* ordered Hf0.5Zr0.5O2 [Pc, monoclinic], gallium–aluminum complex (GaHf–AlHf), polar orthorhombic phase, alternating Hf/Zr (001) layers, charge state -2: r2SCAN (remark: such values missed their lab check, which had only other elements) initial-state Zr 3d core-level shift ΔEB with respect to the perfect crystal for the atom at 2.8 Å from the defect centre -0.32 eV, initial-state Zr 3d core-level shift ΔEB with respect to the perfect crystal for the atom at 3.3 Å from the defect centre -0.61 eV, initial-state Hf 4f core-level shift ΔEB with respect to the perfect crystal for the atom at 4.3 Å from the defect centre -0.57 eV, initial-state Zr 3d core-level shift ΔEB with respect to the perfect crystal for the atom at 5.3 Å from the defect centre -0.52 eV
* the aqueous reaction SiF3(NHCH3) + H2O → CH3(NH2) + SiF3(OH), undissociated molecules at 1 mol/L in pure water, no explicit solvent: ωB97M-V/C-PCM//B3LYP-D4 (remark: checked against only a few measurements) reaction Gibbs energy ΔrG at 25 °C -38.9 kJ mol⁻¹
* initially bare MgO(100), with O replaced by 2 F at 5.7 per nm², recoil ejection of Mg from the surface, surface-normal outward recoil, Mg with 3 Mg-O / 2 Mg-F bonds to the surface, 2.27 Å below the topmost atom, lateral cell 1.41 nm², 0 K: r2SCAN molecular dynamics (remark: not checked against measurements) threshold recoil energy 13.6 eV, recoil-threshold to frozen-atom-removal energy ratio 1.17
* aqueous reaction of water with the SiGe model cluster Ge(SiH3)(OH)2-SiH3 that breaks the Ge–Si bond, in neat water with 2 additional explicit waters, direct route without adduct formation: ωB97M-V/C-PCM//B3LYP-D4 (remark: this method missed its lab check; ωB97M-V's barriers for Ge and SiGe are far above those from measured etch rates) ΔG‡(25 °C, largest rise from reactants or any earlier minimum) 168.6 kJ mol⁻¹, log10 of the Eyring rate constant per bond (s⁻¹) in pure water at 25 °C -16.8
* SiH2Cl2* → SiH2Cl* + Cl* on Co/Si-terminated CoSi(100) with 2.6 acac per nm², 1.56 nm² cell, acac: acetylacetonate: rev-vdW-DF2 (remark: this method missed its lab check on clean surfaces' barriers; the barrier may be too low, as DFT didn't follow the whole path; it binds differently on the clean surface; the clean surface's cell may differ in width) ΔETS relative to the clean surface (gas-phase reference for both) 1.67 eV
* OH-functionalized amorphous HfO2 (6.7 groups/nm²), reaction O-ZrCl3* + H2O → O-ZrCl2(OH)* + HCl (co-reactant's ligand exchange; following O-H* + ZrCl4 → O-ZrCl3* + HCl; the grafted Zr is bonded to one O and one OH of the surface), lateral cell size 1.19 nm²: rev-vdW-DF2//r2SCAN+rVV10 (remark: not checked against measurements; includes a rearrangement of the surface; one patch of a glass that a learned potential made) adsorption energy prior to reaction (negative values indicate binding) -0.98 eV
* reaction HfCp2(NH)Cl2* → HfCp2Cl2* + NH* on Hf/N-terminated HfN(100): RPBE//rev-vdW-DF2 (remark: this method puts whole depositions too far uphill) reaction energy relative to isolated adsorbed species, without coadsorbate interactions 0.63 eV
* WOCl4* → WCl4* + O* on W-precovered, Si-terminated tetragonal WSi2(112) (18.5 W/nm²), lateral cell area: 1.24 nm²: harmonic transition-state theory on r2SCAN+rVV10//rev-vdW-DF2 (remark: the same calculation in rev-vdW-DF2 missed its lab check on clean surfaces' barriers; an adsorbed state may be short-lived; it may split as it lands; the barrier may be far too high, as the path may not begin at the reactant's lowest pose; the saddle has no imaginary mode on a rigid slab; the layer is metastable; may be too fast, as any rise to the separated fragments isn't counted; further bonds break past the saddle) log₁₀ of the forward rate constant kf (s⁻¹) at 200 °C 4.7, log₁₀ of the forward rate constant kf (s⁻¹) at 300 °C 6.1, log₁₀ of the forward rate constant kf (s⁻¹) at 400 °C 7.1